Computed values

- Sc2Se2S(0 1 0) slab in #12, ScSe2-terminated, with Sc2S2 beneath, from the bulk band edges: HSE06 electron affinity (EA) 4.22 eV